Simulation summary

(101) surface of α-cristobalite SiO2 with a single-silanol density of 4.9 nm⁻², etch step (*O)2GeF2 + HF(g) → (*O)GeF3 + *OH (HF breaking the Ge-O back bond; once the site has reacted with 1 HF; Ge in place of the reacting Si atom), periodic slab with a lateral area of 1.63 nm² by HSE06-D3(BJ)//r2SCAN+rVV10 (remark: not checked against measurements) => adsorption energy before reaction (negative if bound) -0.61 eV, reaction energy (from the separated reactants to the product) -0.21 eV
H-passivated Si(110), reaction GeH4(g) + H* → GeH3* + H2(g) (exchange with a surface group; the molecule's Ge atom gives one of its own H atoms to the leaving group, and takes the surface's) at a surface Si atom, 1.25 nm² slab cell by ωB97M-V//r2SCAN+rVV10 with a CCSD(T) cluster correction (remark: not checked against measurements) => adsorption energy before reaction (negative if bound) -0.18 eV, reaction energy (from the separated reactants to the separated products) -0.22 eV, reaction energy (from the separated reactants to the adsorbed products, before desorption) -0.27 eV, desorption energy of the gaseous product 0.05 eV
hydrogen-passivated (2×1) reconstruction of the germanium (001) surface, outside the reaction site, reaction Ga(CH3)3(g) → Ga(CH3)2* + CH3* (dissociative adsorption) at the two atoms of one dimer (bare Ge and bare Ge), 2.56 nm² slab cell by rev-vdW-DF2//r2SCAN+rVV10 (remark: not checked against measurements) => adsorption energy before reaction (negative if bound) -0.59 eV, reaction energy (from the separated reactants to the product) -1.83 eV
hydroxylated alpha-Al2O3 (0001) surface with 15.3 bridging OH groups per square nanometre, reaction O-H* + SiMe3(NC4H8) → O-SiMe3* + pyrrolidine (first ligand exchange), 1.37 nm² slab cell by r2SCAN+rVV10 (remark: not checked against measurements) => adsorption energy before reaction (negative if bound) -0.89 eV, reaction energy (from the separated reactants to the separated products) -0.49 eV, reaction energy (from the separated reactants to the adsorbed products, before desorption) -0.93 eV, desorption energy of the gaseous product 0.43 eV
Si0.5Ge0.5(100)-(2×1) with its dimer atoms each bearing one H, etch step (*Ge)GeF3 + HF(g) → *GeH + GeF4(g) (HF breaking the last Ge-Ge back bond; once the site has reacted with 2 HF), lateral cell area of 1.22 nm² by RPBE//r2SCAN+rVV10 (remark: not checked against measurements; one random arrangement of the alloy) => adsorption energy before reaction (negative if bound) -0.13 eV, reaction energy (from the separated reactants to the separated products) -0.06 eV, reaction energy (from the separated reactants to the adsorbed products, before desorption) 0.20 eV, desorption energy of the gaseous product -0.26 eV
H-covered (000-1) face of 4H-SiC, reaction NH3(g) + H* → NH2* + H2(g) (exchange with a surface group; the two bonds swap partners) at a surface C atom, 0.98 nm² slab cell by HSE06-D3(BJ)//r2SCAN+rVV10 with a CCSD(T) cluster correction (remark: not checked against measurements) => adsorption energy before reaction (negative if bound) -0.15 eV, reaction energy (from the separated reactants to the separated products) 1.26 eV, reaction energy (from the separated reactants to the adsorbed products, before desorption) 1.20 eV, desorption energy of the gaseous product 0.06 eV
clean GaAs(001)-β2(2×4), reaction H2S(g) → SH* + H* (dissociative adsorption; SH goes to the Ga atom and H to the As atom) at a threefold atom at the trench's edge and the dimer atom that it bears (bare Ga and bare As), 2.55 nm² cell by ωB97M-V//r2SCAN+rVV10 (remark: not checked against measurements) => adsorption energy before reaction (negative if bound) -0.73 eV, reaction energy (from the separated reactants to the product) -1.14 eV
monoclinic HfO2(-111) hydroxylated with 2.3 terminal OH, 2.3 bridging OH and 2.3 H2O per nm², etch step HF(g) → F (on 1 Hf) + H (on 1 O) (HF splitting its H-F bond, starting over Hf and O), lateral cell area of 1.31 nm² by HSE06-D3(BJ)//r2SCAN+rVV10 (remark: not checked against measurements) => adsorption energy before reaction (negative if bound) -0.74 eV, reaction energy (from the separated reactants to the product) -1.54 eV, energy of the same dissociation (from the separated reactants to its lowest product found, which may be bonded otherwise than in the equation) -1.60 eV
clean silicon (001) 2×1 surface with one tin atom just beneath the site, reaction SiH4(g) → SiH3* + H* (dissociative adsorption) at the two atoms of one dimer (bare Si and bare Si), 2.36 nm² slab cell by r2SCAN+rVV10 (remark: not checked against measurements) => adsorption energy before reaction (negative if bound) -0.38 eV, reaction energy (from the separated reactants to the product) -2.26 eV
Co(0001) at zero adsorbate coverage, etch step HCl(g) → Cl (on 3 Co) + H (on 3 Co) (HCl breaking its H-Cl bond), lateral cell area of 0.84 nm² by r2SCAN+rVV10 (remark: not checked against measurements) => adsorption energy before reaction (negative if bound) -0.25 eV, reaction energy (from the separated reactants to the product) -2.27 eV
β-Si3N4(0001) slab covered with 6.0 F/nm² and 6.0 NH/nm², etch step (*N)2(*NH)SiF + CHF3(g) → (*N)2SiF2···*NH(CHF2) (CHF3 adding across the Si-N back bond (to *NH)), periodic slab with a lateral area of 1.50 nm² by HSE06-D3(BJ)//r2SCAN+rVV10 with a ωB97M-V cluster correction (remark: not checked against measurements) => adsorption energy before reaction (negative if bound) -0.24 eV, reaction energy (from the separated reactants to the product) 2.96 eV
unpassivated clean GaN(11-20) surface, reaction GaCl3(g) → GaCl2* + Cl* (dissociative adsorption; GaCl2 goes to the Ga atom and Cl to the N atom) at two bonded surface atoms (bare Ga and bare N), 1.14 nm² slab cell by RPBE//r2SCAN+rVV10 (remark: not checked against measurements) => adsorption energy before reaction (negative if bound) -1.58 eV, reaction energy (from the separated reactants to the product, at the best site found) 0.22 eV